With DFT (LDA), we obtain for ZnB2CSi (Pmn21, orthorhombic) (1.5 GPa) (remark: doubtful: it relaxed to a cell whose proportions differ from the given one's by over 8%) a density of states within about 0.2 eV of the Fermi level of 0.119 states/eV per atom.
Calculations on Pd3Nb2Te8 (Pbam, orthorhombic) with DFT-PBE yield a computed band gap of 0.19 eV.
Calculations on Mg3ZnO4 (P4/mmm, tetragonal) with DFT (LDA) yield a volume of 9.1 Å³ per atom.
Calculations on Nb2O5 (I4/mmm, tetragonal) (1.5 GPa) with DFT-PBE (remark: doubtful) yield an electron effective mass of 0.38 electron masses. In the lab, Nb2O5 (phase not stated) at ambient pressure shows an electron mass of 3 m_e (density-of-states).